Computed values

[r2SCAN meta-GGA] Mg4Ir2GeSi (P-6m2): (1/ρ)(dρ/dT) at 300 K = 0.38 % per K, electrical resistivity at 77 K = 1.5 uOhm cm, 8 nm wire resistivity at 300 K along the best of three axes = 16 uOhm cm, 300 K current-weighted mean free path of conduction electrons = 18 nm, Drude relaxation time at 300 K = 18 fs, electron thermal conductivity ke at 300 K (WF law) = 70 W/mK